compound	space group	theory	absorption cross section per unit volume of a small sphere in water from 400 to 700 nm [μm²/μm³]	absorption cross section per unit volume of a small sphere in water from 700 to 1350 nm [μm²/μm³]
ZrNiZn4	Pmma	r2SCAN meta-GGA	14	4.9
Y3Cu9Zn2	Immm	r2SCAN meta-GGA	23	3.8
La4AgN	Pmmn	r2SCAN meta-GGA	30	7.4
TaMnFeCo	F-43m	r2SCAN meta-GGA	9.4	3.8
Ti2TaIr	P42/mmc	r2SCAN meta-GGA	13	3.5
EuIr2B2	Fddd	r2SCAN meta-GGA	12	7.8
SbTe5	P2/m	r2SCAN+rVV10	8.9	1.6
LaTh3Bi4	Cmmm	r2SCAN+rVV10	8.5	12
Nb4SbS8	P63/mmc	r2SCAN meta-GGA	8.4	3.0
HfZr5Rh6	C2/m	r2SCAN meta-GGA	13	4.5
SrMgNiGa	R3m	r2SCAN meta-GGA	35	6.2
Er2Rh3Ge	R-3m	r2SCAN meta-GGA	15	3.6
CsCl-type plutonium monoarsenide	-	r2SCAN meta-GGA	15	4.6
Ag2Zn7	Cmcm	r2SCAN meta-GGA	8.2	3.8
PtAu6In	Amm2	r2SCAN meta-GGA	24	3.1
TiNbVW	F-43m	r2SCAN meta-GGA	12	4.7